Simulation summary

CoAl6Ge2 (P-6), -1.5% uniaxial strain along [11-20] by PBEsol → density of states within about 0.2 eV of the Fermi level 0.332 states/eV per atom, energy relative to the unstrained cell 0.856 meV/atom, uniaxial stress, positive in tension -1.116 GPa